First-principles data

Calculations on Y5Sb3 [P63/mcm] with r²SCAN+rVV10 yield a B_0 of 72 GPa.
With DFT (r2SCAN), we obtain for Ga3Pd4Sm2 [Cmce, No. 64] a B_0 of 115 GPa.
With r²SCAN+rVV10, we obtain for NbCuO3F [P-1, No. 2] a B_0 of 118 GPa.
Calculations on VFeTe2 [P-3m1, No. 164] with DFT (r2SCAN) yield a B_0 of 63 GPa.
Calculations on In3Ba7O2 [I4/mmm, No. 139] with DFT (r2SCAN) yield a B_0 of 29 GPa.
With DFT (PBEsol), we obtain for CrYB4 [Pbam, No. 55] a B_0 of 222 GPa.
With r²SCAN+rVV10, we obtain for Cs3Te2S [P-62m, No. 189] a B_0 of 14 GPa.
Calculations on Sn2Ru3Ta2 [R3m, No. 160] with DFT (r2SCAN) yield a B_0 of 215 GPa.
Calculations on In3Pt2Ba [P6/mmm, No. 191] with DFT (r2SCAN) yield a B_0 of 79 GPa.
With DFT (r2SCAN), we obtain for Sc2SiO5 [C2/c] a B_0 of 164 GPa.
Calculations on Sc4GeTe4 [R-3m, No. 166] with DFT (r2SCAN) yield a B_0 of 28 GPa.
With DFT (r2SCAN), we obtain for Dy4Cu3Ga [Im-3m] a B_0 of 76 GPa.
With DFT (r2SCAN), we obtain for Fe13Si3 [Pm-3m] a B_0 of 178 GPa.
Calculations on W2AgYO8 [C2/m, No. 12] with r²SCAN+rVV10 yield a B_0 of 121 GPa.
Calculations on InKSb4 [Pnma, No. 62] with r²SCAN+rVV10 yield a B_0 of 24 GPa.
With r²SCAN+rVV10, we obtain for CuScSe2 [C2/m] a B_0 of 65 GPa.
With DFT (r2SCAN), we obtain for Au7La3Ge4 [C2/m, No. 12] a B_0 of 102 GPa.
Calculations on ZrCu4Te4 [I-42m, No. 121] with DFT (r2SCAN) yield a B_0 of 55 GPa.
With DFT (r2SCAN), we obtain for ZnBeO2 [I-42d] a B_0 of 183 GPa.
With DFT (r2SCAN), we obtain for Ca3LaP3 [R3c] a B_0 of 53 GPa.
With r²SCAN+rVV10, we obtain for GaLuO3 [P63cm, No. 185] a B_0 of 189 GPa.
Calculations on RuLa2NaO6 [P21/c, No. 14] with DFT (r2SCAN) yield a B_0 of 116 GPa.
With DFT (r2SCAN), we obtain for Nb2Ti3C5 [C2/m, No. 12] a B_0 of 282 GPa.
Calculations on K2NpO4 [I4/mmm] with DFT (r2SCAN) yield a B_0 of 65 GPa.